Compound  Symmetry  Functional  Shear modulus of elasticity [GPa]  Modulus of elasticity [GPa]  Transverse contraction ratio  Crystal density [g/cm3]  Bulk modulus [GPa]  Universal anisotropy factor AU
monoclinic LaRuAl11  No. 12  DFT-r2SCAN  52.6  134  0.27  4.01  95.1  0.43
cubic Ru2TaIn  No. 225  DFT-r2SCAN  124  317  0.28  13  242  0.02